{"formula": "Si(110), with one H on each top Si atom", "case": "etch step (*Si)SiH3 + H(g) → *Si• + SiH4(g) (H• breaking the last Si-Si back bond; once the site has reacted with 2 H2), 1.25 nm² cell", "xc": "r2SCAN+rVV10", "remark": "may include the relief of strain in an etched pit", "change in outward dipole moment per cell after the reaction step and removal of any gaseous product, relative to the surface before the step [e Å]": 0.02}
{"formula": "SiO₂(101) (α-cristobalite, 4.9 F/nm²)", "case": "etch step (*O)2SiF2 + HF(g) + NH3(g) → (*O)SiF3 + *OH + NH3(g) (HF breaking the Si-O back bond, with NH3 as the proton's relay; once the site has reacted with 1 HF), periodic slab with a lateral area of 1.63 nm²", "xc": "r2SCAN+rVV10", "change in outward dipole moment per cell after the reaction step and removal of any gaseous product, relative to the surface before the step [e Å]": 0.05}